Calculated properties

According to DFT (PBEsol), atomic O_ads on the (111) face of cubic platinum [Fm-3m] (fcc-site O* at the step with 2 Pt(terrace) and 1 Pt(step foot) as bonded neighbors, 1 O* per 8.3 Å of close-packed B step (triangular microfacet), unreconstructed vicinal (332), 12.8 Å terraces) (remark: not checked against measurements; on a coarse k-mesh; may be a saddle) has an energy relative to the most stable step site of 0.60 eV.